Computed values

At the r2SCAN+rVV10 level, trigonal BaSb2O6 (space group P-31m, No. 162) shows a min. optical phonon freq. of 96 cm^-1, a highest Γ-point phonon frequency including LO–TO splitting of 686 cm^-1 and a total width of the hyperbolic bands of 157 cm^-1.
According to r2SCAN+rVV10, rhombohedral La3Si2As2 (space group R-3m, No. 166) has a net spin moment of 0.00 Bohr magnetons per atom.
At the r²SCAN level, tetragonal PdLiH (space group P4/mmm, No. 123) shows a smallest principal value of the phonon-limited resistivity tensor at 300 K of 8.32 μΩ-cm, a ratio of the largest to the smallest principal resistivity of 1.49, a r2SCAN electron-phonon resistivity at 77 K in the Ziman approximation of 0.76 μΩ-cm, a r2SCAN phonon-limited TCR at 300 K of 0.504 % per K, a Drude mean free time of electrons at 300 K from the r2SCAN functional of 13.3 fs and a plasma energy ħω_p (r2SCAN) of 5.87 eV.
According to an optimally tuned hybrid (PBE-based), rhombohedral AuLuO2 (space group R-3m, No. 166) has a tuned short-range exact-exchange mixing parameter of 31.9 % and a second central moment of the Wannier function used in the tuning procedure of 1.32 Å².
At the DD-r2SCANH with spin-orbit coupling level, orthorhombic YSI (space group Pmmn, No. 59) shows a DD-r2SCANH minimum direct gap minus fundamental gap of 0.00 eV.
According to r²SCAN, Ti2TaN (space group R-3m) has a net spin moment of 0.00 Bohr magnetons per atom.
At the r2SCAN+rVV10 level, tetragonal Cu6RbP2 (space group P4/mmm, No. 123) shows a net spin moment of 0.00 Bohr magnetons per atom.
At the HSE06 level, tetragonal Th2HgN2Te2 (space group P4_2/nmc, No. 137) shows a mean atomic volume of 24.7 Å3/atom.